Computed values

Formula	Symmetry	System	experiment	Functional	Remark	Result
SnSi3O8	C2	-	-	GGA-PBEsol	-	mass per unit volume 2.929 g/cc; average nearest-neighbor distance 1.651 Å; unit cell dimension a 7.219 Å; c 7.238 Å; interaxial angle β in the conventional cell 90.41 deg; mean distance d_avg of the 4 nearest atoms from the Sn site 1.944 Å
Ta2Nb3N5	Immm	-	-	GGA-PBEsol	-	volume 10.5 Å^3/atom
Hf2ZrO6	P-3m1	-	-	optB88-vdW	doubtful: it includes the strain energy of another functional's geometry	ΔE_f -3.80 eV/atom
Ge2Si	P3m1	-	-	GGA-PBE	-	volume 22.5 Å^3/atom
Cs2RbCoF6	P-1	-	-	PBE+U	-	ΔE_f -2.77 eV/atom
VFeCoGe	F-43m	uniaxial [111] strain of -1.5%	-	PET-OMat-S (machine-learned potential)	-	energy relative to the unstrained structure 2.286 meV atom⁻¹; σ_uniaxial (tensile > 0) -4.102 GPa
LiCu2	P-3m1	-	-	r²SCAN	-	wavenumber of the lowest-lying optical phonon at the Brillouin zone centre (negative if imaginary) 85.42 cm-1
4H-SiC	-	(0001)-plane biaxial strain: -1.6%	unstrained SiC (4H, P63mc): band gap 3.26 eV (indirect)	GGA-PBE	-	computed E_gap 2.10 eV
La2TiCoS6	Fm-3m	-	-	HSE	doubtful	net magnetization 0.10 μB per atom
Ti3AlC2	P63/mmc	-	-	PET-MAD-S 1.6 (machine-learned potential)	-	ΔE_f -0.93 eV/atom
InAgO	Cmme	-	-	GGA-PBE	-	ΔE_f -0.32 eV/atom
cubic HfO2	Fm-3m	-	-	r²SCAN	-	electron effective mass m* 0.85 mₑ
PbCl2	-	nanosheet, in-plane ε_xx = ε_yy = +1.5%	-	HSE	-	computed smallest valence-to-conduction band gap at the same k-point 4.768 eV
wurtzite GaSb	-	-	GaSb (F-43m): density 5.6 g/cm³	GGA-PBEsol	-	unit cell dimension a 4.309 Å; c 7.103 Å; mass per unit volume 5.568 g/cc; average nearest-neighbor distance 2.644 Å
alpha-GeTe	-	(0001)-plane biaxial strain: -1.6%	-	GGA-PBEsol	-	wavenumber of the lowest-lying optical phonon at the Brillouin zone centre (negative if imaginary) 92.54 cm-1
PbSn4Se5	I4/mmm	-	-	LAK	-	computed smallest valence-to-conduction band gap at the same k-point 0.538 eV